With r2SCAN meta-GGA, we obtain for Nb5B6 in No. 65 (after r2SCAN structural relaxation, unit cell with a < c < b) a ballistic conductance per unit area across the (111) plane of 0.584 ×10¹⁵ S/m².

With DFT (PBEsol), we obtain for zirconium diarsenide in No. 62 (structure optimized with r2SCAN, axes chosen so that c > a > b) a ballistic conductance per unit area across the (001) plane of 0.0584 ×10¹⁵ S/m², a ballistic conductance per unit area across the (100) plane of 0.131 ×10¹⁵ S/m², a ballistic conductance per unit area across the (010) plane of 0.0972 ×10¹⁵ S/m², a ballistic conductance per unit area across the (110) plane of 0.109 ×10¹⁵ S/m², a ballistic conductance per unit area across the (101) plane of 0.113 ×10¹⁵ S/m² and a ballistic conductance per unit area across the (011) plane of 0.0942 ×10¹⁵ S/m².

Calculations on ReCoB in No. 62 (structure optimized with r2SCAN, axes chosen so that c > a > b) with r2SCAN meta-GGA yield a ballistic conductance per unit area across the (001) plane of 0.497 ×10¹⁵ S/m², a ballistic conductance per unit area across the (100) plane of 0.393 ×10¹⁵ S/m², a ballistic conductance per unit area across the (010) plane of 0.755 ×10¹⁵ S/m², a ballistic conductance per unit area across the (110) plane of 0.683 ×10¹⁵ S/m², a ballistic conductance per unit area across the (101) plane of 0.442 ×10¹⁵ S/m² and a ballistic conductance per unit area across the (011) plane of 0.705 ×10¹⁵ S/m².

With DFT (PBEsol), we obtain for Li7Pb2 in P-3m1 (r2SCAN structure) a ballistic conductance per unit area across the (0001) plane of 0.226 ×10¹⁵ S/m², a ballistic conductance per unit area across the (10-10) plane of 0.348 ×10¹⁵ S/m², a ballistic conductance per unit area across the (11-20) plane of 0.343 ×10¹⁵ S/m² and a ballistic conductance per unit area across the (10-11) plane of 0.329 ×10¹⁵ S/m².

Calculations on La2Ni2Zn in Immm (r2SCAN structure, axes a < b < c) with r2SCAN + spin-orbit coupling yield a ballistic conductance per unit area across the (111) plane of 0.492 ×10¹⁵ S/m².

With DFT (PBEsol), we obtain for TiPdGe in No. 62 (structure optimized with r2SCAN, axes chosen so that c > a > b) a ballistic conductance per unit area across the (001) plane of 0.0574 ×10¹⁵ S/m², a ballistic conductance per unit area across the (100) plane of 0.0545 ×10¹⁵ S/m², a ballistic conductance per unit area across the (010) plane of 0.0646 ×10¹⁵ S/m², a ballistic conductance per unit area across the (110) plane of 0.0642 ×10¹⁵ S/m², a ballistic conductance per unit area across the (101) plane of 0.0548 ×10¹⁵ S/m² and a ballistic conductance per unit area across the (011) plane of 0.0636 ×10¹⁵ S/m².

With r2SCAN + spin-orbit coupling, we obtain for La2B3Cl in P-6m2 (r2SCAN structure) a ballistic conductance per unit area across the (0001) plane of 0.195 ×10¹⁵ S/m², a ballistic conductance per unit area across the (10-10) plane of 0.165 ×10¹⁵ S/m², a ballistic conductance per unit area across the (11-20) plane of 0.165 ×10¹⁵ S/m² and a ballistic conductance per unit area across the (10-11) plane of 0.186 ×10¹⁵ S/m².

With TASK, we obtain for Cu3Sn in No. 194 (remark: not checked against measurements) a ballistic conductance per unit area across the (0001) plane of 0.716 ×10¹⁵ S/m², a ballistic conductance per unit area across the (10-10) plane of 0.739 ×10¹⁵ S/m², a ballistic conductance per unit area across the (11-20) plane of 0.759 ×10¹⁵ S/m², a ballistic conductance per unit area across the (10-11) plane of 0.769 ×10¹⁵ S/m² and a direction-averaged specific Sharvin conductance of 0.758 ×10¹⁵ S/m².

With DFT (PBEsol), we obtain for Rh5Ga2As in Pbam (r2SCAN structure, axes c < a < b) a ballistic conductance per unit area across the (111) plane of 0.448 ×10¹⁵ S/m².

Calculations on NiBi3 in No. 62 (structure optimized with r2SCAN, axes chosen so that c > a > b) with LAK (remark: without dispersion, so weakly bound layers or chains may lie too far apart) yield a ballistic conductance per unit area across the (001) plane of 0.246 ×10¹⁵ S/m², a ballistic conductance per unit area across the (100) plane of 0.221 ×10¹⁵ S/m², a ballistic conductance per unit area across the (010) plane of 0.448 ×10¹⁵ S/m², a ballistic conductance per unit area across the (110) plane of 0.421 ×10¹⁵ S/m², a ballistic conductance per unit area across the (101) plane of 0.232 ×10¹⁵ S/m² and a ballistic conductance per unit area across the (011) plane of 0.429 ×10¹⁵ S/m².

With LAK, we obtain for RuSb in No. 62 (structure optimized with r2SCAN, axes chosen so that c > a > b) a ballistic conductance per unit area across the (111) plane of 0.655 ×10¹⁵ S/m².

Calculations on lutetium dodecaboride in No. 225 (r2SCAN-relaxed structure) with r2SCAN meta-GGA yield a ballistic conductance per unit area across the (001) plane of 0.363 ×10¹⁵ S/m², a ballistic conductance per unit area across the (110) plane of 0.414 ×10¹⁵ S/m² and a ballistic conductance per unit area across the (111) plane of 0.424 ×10¹⁵ S/m².

Calculations on Ti2InC in No. 194 with HSE06 hybrid DFT (remark: not checked against measurements) yield a ballistic conductance per unit area across the (0001) plane of 0.134 ×10¹⁵ S/m², a ballistic conductance per unit area across the (10-10) plane of 0.465 ×10¹⁵ S/m², a ballistic conductance per unit area across the (11-20) plane of 0.435 ×10¹⁵ S/m², a ballistic conductance per unit area across the (10-11) plane of 0.459 ×10¹⁵ S/m² and a direction-averaged specific Sharvin conductance of 0.376 ×10¹⁵ S/m².

With r2SCAN meta-GGA, we obtain for Pd13Tl9 in No. 164 (r2SCAN-relaxed structure) a ballistic conductance per unit area across the (0001) plane of 0.303 ×10¹⁵ S/m², a ballistic conductance per unit area across the (10-10) plane of 0.290 ×10¹⁵ S/m², a ballistic conductance per unit area across the (11-20) plane of 0.287 ×10¹⁵ S/m² and a ballistic conductance per unit area across the (10-11) plane of 0.304 ×10¹⁵ S/m².

Calculations on caesium graphite in No. 191 (r2SCAN-relaxed structure) with r2SCAN + spin-orbit coupling yield a ballistic conductance per unit area across the (0001) plane of 0.0827 ×10¹⁵ S/m², a ballistic conductance per unit area across the (10-10) plane of 0.412 ×10¹⁵ S/m², a ballistic conductance per unit area across the (11-20) plane of 0.428 ×10¹⁵ S/m² and a ballistic conductance per unit area across the (10-11) plane of 0.342 ×10¹⁵ S/m².

With r2SCAN meta-GGA, we obtain for Mo2CoB2 in Immm (remark: not checked against measurements) a ballistic conductance per unit area across the (001) plane of 0.582 ×10¹⁵ S/m², a ballistic conductance per unit area across the (100) plane of 0.725 ×10¹⁵ S/m², a ballistic conductance per unit area across the (010) plane of 0.815 ×10¹⁵ S/m², a ballistic conductance per unit area across the (110) plane of 0.748 ×10¹⁵ S/m², a ballistic conductance per unit area across the (101) plane of 0.708 ×10¹⁵ S/m² and a ballistic conductance per unit area across the (011) plane of 0.759 ×10¹⁵ S/m².

With LAK, we obtain for ScNiGa2 in No. 63 (after r2SCAN structural relaxation, unit cell with a < c < b) a ballistic conductance per unit area across the (111) plane of 0.537 ×10¹⁵ S/m².

Calculations on Ni2TaAl in Fm-3m with DFT (PBEsol) (remark: not checked against measurements; the lattice has imaginary phonons at 295 K in one or more functionals) yield a ballistic conductance per unit area across the (001) plane of 0.588 ×10¹⁵ S/m², a ballistic conductance per unit area across the (110) plane of 0.623 ×10¹⁵ S/m², a ballistic conductance per unit area across the (111) plane of 0.653 ×10¹⁵ S/m² and a direction-averaged specific Sharvin conductance of 0.625 ×10¹⁵ S/m².

With LAK, we obtain for MnP-type PtGe in Pnma (r2SCAN structure, axes b < a < c) a ballistic conductance per unit area across the (001) plane of 0.381 ×10¹⁵ S/m², a ballistic conductance per unit area across the (100) plane of 0.389 ×10¹⁵ S/m², a ballistic conductance per unit area across the (010) plane of 0.425 ×10¹⁵ S/m², a ballistic conductance per unit area across the (110) plane of 0.426 ×10¹⁵ S/m², a ballistic conductance per unit area across the (101) plane of 0.405 ×10¹⁵ S/m² and a ballistic conductance per unit area across the (011) plane of 0.423 ×10¹⁵ S/m².

With LAK, we obtain for HfCo2Si2 in No. 139 (remark: not checked against measurements) a ballistic conductance per unit area across the (001) plane of 0.713 ×10¹⁵ S/m², a ballistic conductance per unit area across the (100) plane of 0.486 ×10¹⁵ S/m², a ballistic conductance per unit area across the (110) plane of 0.459 ×10¹⁵ S/m², a ballistic conductance per unit area across the (101) plane of 0.514 ×10¹⁵ S/m², a ballistic conductance per unit area across the (111) plane of 0.490 ×10¹⁵ S/m² and a direction-averaged specific Sharvin conductance of 0.564 ×10¹⁵ S/m².

Calculations on beta′-AgCd (r2SCAN-relaxed structure) with HSE06 hybrid DFT (remark: the lattice has imaginary phonons at 295 K in one or more functionals) yield a ballistic conductance per unit area across the (001) plane of 0.819 ×10¹⁵ S/m², a ballistic conductance per unit area across the (110) plane of 0.797 ×10¹⁵ S/m² and a ballistic conductance per unit area across the (111) plane of 0.848 ×10¹⁵ S/m².

With HSE06 hybrid DFT, we obtain for La7Ir3 in No. 186 (r2SCAN-relaxed structure) a ballistic conductance per unit area across the (0001) plane of 0.296 ×10¹⁵ S/m², a ballistic conductance per unit area across the (10-10) plane of 0.227 ×10¹⁵ S/m², a ballistic conductance per unit area across the (11-20) plane of 0.228 ×10¹⁵ S/m² and a ballistic conductance per unit area across the (10-11) plane of 0.282 ×10¹⁵ S/m².

With HSE06 hybrid DFT, we obtain for rock-salt hafnium(III) nitride (r2SCAN-relaxed structure) a ballistic conductance per unit area across the (001) plane of 1.07 ×10¹⁵ S/m², a ballistic conductance per unit area across the (110) plane of 1.15 ×10¹⁵ S/m² and a ballistic conductance per unit area across the (111) plane of 1.18 ×10¹⁵ S/m².

Calculations on CaZn5 in No. 191 (r2SCAN-relaxed structure) with LAK yield a ballistic conductance per unit area across the (0001) plane of 0.552 ×10¹⁵ S/m², a ballistic conductance per unit area across the (10-10) plane of 0.557 ×10¹⁵ S/m², a ballistic conductance per unit area across the (11-20) plane of 0.586 ×10¹⁵ S/m² and a ballistic conductance per unit area across the (10-11) plane of 0.644 ×10¹⁵ S/m².

Calculations on BaPd2Sb2 in No. 139 (r2SCAN-relaxed structure) with DFT (PBEsol) (remark: without dispersion, so weakly bound layers or chains may lie too far apart) yield a ballistic conductance per unit area across the (001) plane of 0.524 ×10¹⁵ S/m², a ballistic conductance per unit area across the (100) plane of 0.431 ×10¹⁵ S/m², a ballistic conductance per unit area across the (110) plane of 0.422 ×10¹⁵ S/m², a ballistic conductance per unit area across the (101) plane of 0.450 ×10¹⁵ S/m² and a ballistic conductance per unit area across the (111) plane of 0.438 ×10¹⁵ S/m².

With DFT (PBEsol), we obtain for β1-NiZn in No. 123 (remark: not checked against measurements) a ballistic conductance per unit area across the (001) plane of 1.07 ×10¹⁵ S/m², a ballistic conductance per unit area across the (100) plane of 0.707 ×10¹⁵ S/m², a ballistic conductance per unit area across the (110) plane of 0.614 ×10¹⁵ S/m², a ballistic conductance per unit area across the (101) plane of 0.791 ×10¹⁵ S/m², a ballistic conductance per unit area across the (111) plane of 0.744 ×10¹⁵ S/m² and a direction-averaged specific Sharvin conductance of 0.782 ×10¹⁵ S/m².

With RPBE, we obtain for Heusler LiAg2In (remark: not checked against measurements) a ballistic conductance per unit area across the (001) plane of 0.752 ×10¹⁵ S/m², a ballistic conductance per unit area across the (110) plane of 0.726 ×10¹⁵ S/m², a ballistic conductance per unit area across the (111) plane of 0.752 ×10¹⁵ S/m² and a direction-averaged specific Sharvin conductance of 0.742 ×10¹⁵ S/m².

Calculations on TaPt3 in No. 59 (after r2SCAN structural relaxation, unit cell with a < c < b) with r2SCAN meta-GGA yield a ballistic conductance per unit area across the (001) plane of 0.284 ×10¹⁵ S/m², a ballistic conductance per unit area across the (100) plane of 0.537 ×10¹⁵ S/m², a ballistic conductance per unit area across the (010) plane of 0.553 ×10¹⁵ S/m², a ballistic conductance per unit area across the (110) plane of 0.523 ×10¹⁵ S/m², a ballistic conductance per unit area across the (101) plane of 0.466 ×10¹⁵ S/m² and a ballistic conductance per unit area across the (011) plane of 0.438 ×10¹⁵ S/m².

With r2SCAN meta-GGA, we obtain for Mg2TiIr5B2 in No. 127 (r2SCAN-relaxed structure) a ballistic conductance per unit area across the (001) plane of 0.444 ×10¹⁵ S/m², a ballistic conductance per unit area across the (100) plane of 0.266 ×10¹⁵ S/m², a ballistic conductance per unit area across the (110) plane of 0.252 ×10¹⁵ S/m², a ballistic conductance per unit area across the (101) plane of 0.431 ×10¹⁵ S/m² and a ballistic conductance per unit area across the (111) plane of 0.425 ×10¹⁵ S/m².

Calculations on FeB-type hafnium monosilicide in No. 62 (crystal structure from r²SCAN, cell edges b, c, a in order of increasing length) with LAK yield a ballistic conductance per unit area across the (111) plane of 0.240 ×10¹⁵ S/m².

With HSE06 hybrid DFT, we obtain for C15b AuBe5 (r2SCAN-relaxed structure) a ballistic conductance per unit area across the (001) plane of 0.571 ×10¹⁵ S/m², a ballistic conductance per unit area across the (110) plane of 0.557 ×10¹⁵ S/m² and a ballistic conductance per unit area across the (111) plane of 0.555 ×10¹⁵ S/m².

With DFT (PBEsol), we obtain for Pd2B in No. 58 (remark: not checked against measurements) a ballistic conductance per unit area across the (001) plane of 0.433 ×10¹⁵ S/m², a ballistic conductance per unit area across the (100) plane of 0.592 ×10¹⁵ S/m², a ballistic conductance per unit area across the (010) plane of 0.869 ×10¹⁵ S/m², a ballistic conductance per unit area across the (110) plane of 0.705 ×10¹⁵ S/m², a ballistic conductance per unit area across the (101) plane of 0.522 ×10¹⁵ S/m² and a ballistic conductance per unit area across the (011) plane of 0.549 ×10¹⁵ S/m².